Simulation summary

Within r2SCANh, Au2 Zr1 (I4/mmm) is found to have a spin moment at the Zr site of 0.28 Bohr magnetons.